Simulation summary

* zircon-type hafnium silicate, substitutional Zn impurity at the Hf site (Zn<sub>Hf</sub>), N↑ − N↓ equivalent to 1 μB at q = -1 and 0 μB at q = -2: DD-r²SCAN (remark: one charge is never the lowest (negative U); such values missed their lab check) vertical emission energy for recombination of a conduction band electron with the defect in charge state -1 5.26 eV, vertical photoionization energy for electron emission from charge state -2 7.91 eV, vertical photoluminescence energy for hole capture at charge -2 0.67 eV, vertical absorption energy for exciting a valence band electron to the defect at charge -1 3.33 eV